DFT results

In₃Te₄ (R3̄m, #166), Gd_In center (site 1 of 2), 1 in 12 by rVV10 → spin polarisation near the Fermi level -21.81 %, net spin moment of the cell 7.052 μB, largest spin moment on one atom 6.931 μB
L21 AlCo₂Nb by DFT-HSE06 (remark: doubtful: the average over energy may be far from the value at the Fermi level itself, and can even change the other way) → spin polarisation near the Fermi level 17.51 %